Simulation summary

| Formula | Symmetry | Method | Computed difference between the lowest direct and fundamental band gaps (E_dir − Eg) in DD-RSH-CAM [eV] |
|---|---|---|---|
| KNaHfGeO5 | P21 | DD-RSH-CAM with spin-orbit coupling | 0.09 |
| Cu2GaAlTe4 | I-4 | DD-RSH-CAM with spin-orbit coupling | 0.13 |
| Sc2GeSe4 | Fd-3m | DD-RSH-CAM with spin-orbit coupling | 0.05 |
| AlV2O6(OH) | Cmmm | DD-RSH-CAM | 0.00 |
| SrLuMgGa2Se6F | P312 | DD-RSH-CAM with spin-orbit coupling | 0.36 |
| brannerite-type ZnV2O6 | C2/m | DD-RSH-CAM with spin-orbit coupling | 0.03 |
| Rb2MgZn2Si2H10 | P-1 | DD-RSH-CAM with spin-orbit coupling | 0.12 |
| Al2Ge5O13 | P-1 | DD-RSH-CAM with spin-orbit coupling | 0.06 |
| K4Li2Ba3Mg3H18 | P-3m1 | DD-RSH-CAM with spin-orbit coupling | 0.28 |
| ordered In0.25Al0.75N | Pmn21 | DD-RSH-CAM with spin-orbit coupling | 0.00 |
| ZnBeS2 | P41212 | DD-RSH-CAM with spin-orbit coupling | 0.00 |
| Yb2ScTaO6 | R3 | DD-RSH-CAM with spin-orbit coupling | 0.01 |
| olivine-type BeAl2O4 | - | DD-RSH-CAM | 0.00 |
| ordered Bi2Se1.5S1.5 | Pmc21 | DD-RSH-CAM with spin-orbit coupling | 0.01 |
| Zn5O4F2 | Cm | DD-RSH-CAM with spin-orbit coupling | 0.00 |
| RbBaZrNbO6 | R-3m | DD-RSH-CAM with spin-orbit coupling | 0.00 |